Computed values

With PBE, we obtain for Pt7Cu3 (C2) a density of 17.49 g cm⁻³, an average nearest-neighbour interatomic distance of 2.703 Å, a cell length a of 9.487 Å, a cell length b of 4.748 Å, a c-axis length of 7.131 Å and a conventional unit cell angle β of 113.1 deg.

Experimentally, NaTaO3 (Pm-3m) has a = 3.888 Å (cubic perovskite type). Experimentally, NaTaO3 (perovskite type, Pnma) has a density of 7.119 g/cm³ (X-ray cell volume). Calculations on cubic NaTaO3 (Pm-3m) with PBE yield a density of 6.677 g cm⁻³, an average nearest-neighbour interatomic distance of 2.150 Å, a cell length a of 3.972 Å and a mean distance between the sodium site and the 12 closest atoms of 2.808 Å.

With PBEsol, we obtain for KLuSn2O6 (P4/mmm, no. 123) a density of 7.053 g cm⁻³, an average nearest-neighbour interatomic distance of 2.160 Å, a cell length a of 3.995 Å, a c-axis length of 8.076 Å and a mean distance between the lutetium site and the 12 closest atoms of 2.664 Å.

With r2SCAN, we obtain for Mg2Hg3O5 (Imm2, no. 44) a density of 8.251 g cm⁻³, an average nearest-neighbour interatomic distance of 2.029 Å, a cell length a of 3.386 Å, a cell length b of 18.24 Å, a c-axis length of 4.760 Å and a mean distance between the mercury site and the 4 closest atoms of 2.287 Å.

With PBEsol, we obtain for SnGa2O4 (Ama2, no. 40) a density of 5.164 g cm⁻³, an average nearest-neighbour interatomic distance of 1.885 Å, a cell length a of 8.441 Å, a cell length b of 9.488 Å, a c-axis length of 5.174 Å and a mean distance between the tin site and the 3 closest atoms of 2.208 Å.

With PBEsol, we obtain for Os4Li3Si3 (C2/m, no. 12) a density of 11.88 g cm⁻³, an average nearest-neighbour interatomic distance of 2.405 Å, a cell length a of 14.15 Å, a cell length b of 3.075 Å, a c-axis length of 5.657 Å and a conventional unit cell angle β of 100.3 deg.

With PBEsol, we obtain for Rb2CrF6 (Fm-3m) (+1% biaxial strain in the (001) plane) a density of 3.652 g cm⁻³, an average nearest-neighbour interatomic distance of 2.092 Å, a shortest bond length from Rb to its first coordination sphere of 3.008 Å, a maximum distance from Rb to its first-shell neighbors of 3.036 Å and a strain perpendicular to the (001) plane of -1.107 %.

Calculations on SnCdSe2 (R3m) with PBEsol yield a density of 5.018 g cm⁻³, an average nearest-neighbour interatomic distance of 2.693 Å, a cell length a of 4.263 Å, a c-axis length of 24.54 Å and a mean distance between the tin site and the 4 closest atoms of 2.918 Å.

With r2SCAN, we obtain for Hf2NbN3 (Cmcm, no. 63) a density of 12.08 g cm⁻³, an average nearest-neighbour interatomic distance of 2.211 Å, a cell length a of 4.482 Å, a cell length b of 13.48 Å and a c-axis length of 4.477 Å.

With PBEsol, we obtain for In2Cu (Fm-3m, no. 225) (under uniaxial strain of -0.8% in the [001] direction) a density of 7.968 g cm⁻³, an average nearest-neighbour interatomic distance of 2.707 Å, a shortest bond length from In to its first coordination sphere of 2.707 Å, a maximum distance from In to its first-shell neighbors of 2.707 Å and an average lateral strain of 0.190 %.

With PBE, we obtain for In3Li5O4 (C2/m, no. 12) a density of 4.023 g cm⁻³, an average nearest-neighbour interatomic distance of 1.985 Å, a cell length a of 10.32 Å, a cell length b of 6.451 Å, a c-axis length of 6.194 Å and a conventional unit cell angle β of 117.5 deg.

Calculations on ScGaZnO4 (R3m, no. 160) with PBE yield a density of 4.971 g cm⁻³, an average nearest-neighbour interatomic distance of 1.987 Å, a cell length a of 3.307 Å, a c-axis length of 25.83 Å and a mean distance between the scandium site and the 6 closest atoms of 2.157 Å.